Calculated properties

compound, system, functional, "smallest Fe-N interatomic distance, central atom to ligand [Å]", longest Fe–N coordination distance at the Fe center [Å], IAO charge on the central Fe [e], QTAIM charge on the central Fe [e]
gaseous Fe(iPr-amd)2, "iPr-amd: N,N'-diisopropylacetamidinato", PBE0-D3(BJ), 2.032, 2.037, 1.20, 1.30